compound, symmetry, case, method, remark, result
monoclinic CdMgTe₅Zn₃ (010), Cm, 8.8 Å slab, HISS+SOC, -, electron affinity χ 3.1 eV
CsKZnSn, Ama2, "neutral Zn vacancy, 32-atom cell, from the pure elements", HSE06, doubtful: it includes the strain energy of another functional's geometry, E_f 0.9 eV
rhombohedral CdO₆Sc₂Sn, R3, "neutral vacant Sc site (VSc) (site 1 of 2), 40 atoms/cell", PBEsol, -, net magnetic moment of the simulation cell (spin only) 3 Bohr magnetons; maximum spin magnetic moment on a single atom 0.467 Bohr magnetons
monoclinic Ba₅Sb₄, P2₁/c, "S atom occupying a Sb lattice site (SSb) (7-fold site), 1-in-16 replacement", DSH, -, calculated maximum gap around the Fermi energy 0.653 eV; calculated E_LUMO − E_HOMO 0.653 eV; net magnetic moment of the simulation cell (spin only) 1 Bohr magnetons
InGaAl6P4As4, Imm2, -, PET-OMat-S+D3(BJ) (machine-learned potential), -, compression modulus 76 GPa
monoclinic Al₂PdPt₈ (100), C2/m, 13.3 Å slab, TM, doubtful: it includes the strain energy of another functional's geometry, E_surf 2.4 J m⁻²
monoclinic CaNbO₆Sr₂, P2₁/c, "neutral Sr on the Ca site (SrCa), 40 atoms/cell", r2SCAN, -, density of states within about 0.4 eV of the Fermi energy 0.943 states/eV per atom
monoclinic Li₂S₄SbSc, P2/m, -, BLYP, -, enthalpy of formation -1.3 eV per atom